DFT results

- bare W(110), C atom (in CO; bonded to O, and to 4 W of the surface) of the adsorbed product of the step CCTBA → CO* + C11H10Co2O5* (CCTBA dissociates at its Co-C bond), coverage 0.88 per nm²: PBEsol ΔSCF on r²SCAN+rVV10 geometries (remark: its lab check passed, but had no case like this; the product may have lower forms) C 1s binding energy (referenced to the Fermi level, calibrated to one measured line) 284.92 eV
- wurtzite-type ZnO containing Y at 4.17% of cation sites and charge-balancing cation vacancies at 2.08% of cation sites, stress-free, one Zn45Y2O48 SQS, homogeneous ferroelectric reversal along the path through the layered-hexagonal nonpolar reference: HSE06 on r²SCAN+rVV10 geometries (remark: not checked against measurements; includes an atom's hop to another site) polarisation switching barrier 136.0 meV per formula unit
- 4H-SiC, molybdenum in an interstitial position (Mo_i), 4H polytype, charge +1, spin 1/2, about C3v symmetry, nucleus: C with 4 Si at 1.88 to 1.99 Å and 1 Mo at 2.31 Å, 2.31 Å from the atom with the most spin, mean of 3 alike: r²SCAN on HSE06 geometries (remark: in a test radical the isotropic part was over 25% off the all-electron value) isotropic ¹³C hyperfine coupling constant -5.05 MHz, b(¹³C) (where A∥ = a + 2b) 0.35 MHz
- bilayer of WSiGeN4 (N-Si-N-W-N-Ge-N from the bottom) in AbBcBbA BcCaCcB stacking, bottom-up stacking notation, uppercase anions: optB86b-vdW (remark: not checked against measurements) vertical distance between the nearest atomic planes of adjacent layers 2.944 Å, out-of-plane potential difference (top minus bottom, in vacuum) -895.2 mV, interlayer shear mode frequency in the rigid-layer approximation 13.9 cm⁻¹, interlayer breathing frequency ωLB in the rigid-layer model 25.9 cm⁻¹
- O_i in a-In-Ga-Zn-O (In:Ga:Zn = 1:1:4): DD-PBE0 (remark: a learned potential made the glass; not checked against measurements; it may sooner change its charge at some sites; a lower hop is often missed) standard deviation over sites of the lowest single-hop barrier (charge -2, the spare oxide ion moves on) 0.24 eV
- O diffusion into the Si-terminated ZrSi2(021) surface, axes c < a < b, the most weakly bound atom of an adsorbed layer of 9.8 O atoms/nm² (6 per cell), with the others left on the surface, from its most stable site up to 2.58 Å deep to that 2.58 to 5.16 Å deep: RPBE + harmonic transition-state theory on rescaled rev-vdW-DF2 geometries and vibrations (remark: not checked against measurements; metastable, as a structure with a displaced host atom lies lower) log₁₀(k/s⁻¹) at 200 °C -13.2, log₁₀(k/s⁻¹) at 300 °C -8.7, log₁₀(k/s⁻¹) at 400 °C -5.5
- amorphous GaZnO_x (Ga/Zn = 1/1), Zn atom (bonded to 4 O; 3.81 Å from the defect) at interstitial H (charge +1; as a hydroxyl; nearest metals Zn at 2.5 Å, Ga at 2.5 Å, Zn at 2.5 Å, Zn at 2.6 Å and Ga at 2.8 Å): r2SCAN meta-GGA (remark: such values missed their lab check; a learned potential made the glass; includes a lasting rearrangement of the glass) ⁶⁷Zn NMR quadrupolar coupling parameter C_Q 16.5 MHz, asymmetry ηQ of the quadrupole coupling tensor 0.66
- HI(ad) + O(ad) → OH(ad) + I(ad) on tetragonal MoSi2(110) with Mo/Si termination: harmonic transition-state theory on rev-vdW-DF2 (remark: this method missed its lab check on barriers) log10 of the forward rate coefficient in s⁻¹ per surface site at 200 °C, for unit coverages of the reactants 12.7, log10 of the forward rate coefficient in s⁻¹ per surface site at 300 °C, for unit coverages of the reactants 12.6, log10 of the forward rate coefficient in s⁻¹ per surface site at 400 °C, for unit coverages of the reactants 12.5, log10 of the reverse rate constant in s⁻¹ at 300 °C, per site at unit coverages 7.3
- HfO2 in Pca21, Ti on Hf's site next to a vacancy of O, charge -2, spin 1, on the O site with 4 Hf at a mean 2.18 Å, about C1 symmetry, nucleus: Hf with 6 O at 2.03 to 2.23 Å, 3.72 Å from the atom with the most spin: DD-PBE0 on HSE06 geometries (remark: hardly checked against measurements for such a metal; the electron may be partly the host's own; the isotropic part lacks core polarization) isotropic hyperfine coupling constant of ¹⁷⁷Hf 6.75 MHz, axial part (A∥ − A_iso)/2 of the ¹⁷⁷Hf hyperfine tensor 0.72 MHz
- reconstructed NH2-bearing α-cristobalite SiO2(101) carrying 1.2 adsorbed HCl per nm², reaction HCl(g) → HCl(surface, split or whole), 1.63 nm² supercell: r²SCAN+rVV10 (remark: not checked against measurements; the surface is metastable, as it has a lower form) cumulative average reaction energy up to this coverage, starting from zero -0.94 eV, incremental reaction energy, averaged from 0.6 per nm² up to this coverage -1.18 eV
- subsurface interstitial F under the Ir(100) surface, 1.7 F atoms/nm², most stable site 2.15 to 4.3 Å deep: rev-vdW-DF2 (remark: this method missed its lab check on pure metals; the real surface reconstructs, unlike this one) solution energy E_sol of F relative to HF(g) − ½ H2(g) (E_sol < 0 exothermic) 6.57 eV, ΔE vs. F(ads) 6.62 eV
- hydroxylated α-Al2O3 (0001) with a bridging OH density of 15.3 nm⁻², reaction O-H* + TiCp(NMe2)3 → O-Ti(C5H5)(NMe2)2* + HNMe2 (first ligand exchange), cell area 1.37 nm²: HSE06-D3(BJ)//r²SCAN+rVV10 (remark: r2SCAN+rVV10 missed its lab check on barriers; a lower path may exist) reaction barrier with respect to the adsorbed initial state 1.56 eV, energy of the transition state with respect to the infinitely separated reactants 0.43 eV, back-reaction barrier from the surface-bound products 0.09 eV
- amorphous ZrF4, ligand transfer F* + Hhfac → hfac* + HF, which hands hfac to a top Zr atom (originally bonded to 6 F), 1.39 nm² supercell: r²SCAN+rVV10 (remark: this method missed its lab check on barriers; one site of one small amorphous model; other bonds change too; the saddle may be that of another motion) effective activation energy Ea,eff (largest uphill climb from any state to a later one, desorption included) 1.26 eV
- aqueous cleavage of the Si-O bond of Si(OH)3-OC(O)CH3 (a cluster model of deposited SiO2) by water, +3 explicit H2O, pure H2O, associative: ωB97M-V/SMD//B3LYP-D4 (remark: this method missed its lab check; the change with temperature is unreliable; rough, as its top isn't a saddle) overall free-energy barrier ΔG‡ (80 °C, largest climb from the reactants or any earlier minimum) 56.0 kJ/mol, log₁₀(k_TST/s⁻¹) per bond (pure H₂O, 80 °C) 4.6, overall free-energy barrier ΔG‡ (160 °C, largest climb from the reactants or any earlier minimum) 70.0 kJ/mol, log₁₀(k_TST/s⁻¹) per bond (pure H₂O, 160 °C) 4.5
- reaction Mo(CH2CHCH2)Cp(CO)2(g) + 7 O2(g) → Mo(s) + 6 CO2(g) + 4 CO(g) + 5 H2(g): ωB97M-V with measured sublimation enthalpies (remark: this method missed its lab check) 298 K reaction enthalpy -27.21 eV
- Σ13 (320)[001] symmetric tilt grain boundary in fcc Cu, uniaxially strained along the GB normal at 0 K with no lateral relaxation, 50-site bicrystal, minimum width 3.6 Å, GB spacing 13 Å: r2SCAN meta-GGA (remark: not checked against measurements) change in ideal tensile strength relative to the perfect crystal pulled the same way in its primitive cell -29.4 %